Simulation summary

r²SCAN+rVV10 gives Ag1 Ir1 Te4 [P2/m] (remark: metallic, and in good metals electrons carry most of the heat) a ratio of bulk modulus to shear modulus of 1.52, a longitudinal sound velocity of 3.16 km s⁻¹, a transverse acoustic velocity of 1.87 km s⁻¹, a vm of 2.07 km s⁻¹, a ΘD of 207 K and a minimum phonon thermal conductivity of 0.43 W/(m K).
DFT-r2SCAN predicts that Ir2 Mg1 Pt1 Y3 Zn2 [Amm2] (remark: metallic, and in good metals electrons carry most of the heat) has a ratio of bulk modulus to shear modulus of 2.98, a longitudinal sound velocity of 4.11 km s⁻¹, a transverse acoustic velocity of 1.98 km s⁻¹, a vm of 2.22 km s⁻¹, a ΘD of 246 K and a minimum phonon thermal conductivity of 0.62 W/(m K).